Simulation summary

When the F_O-Si_Y associate in cubic yttrium oxide (charge -1, C1 symmetry, atom: the defect's Si, with 2 O as neighbours) is calculated with DFT-r2SCAN, the O–Si–O valence angle is 108 degrees.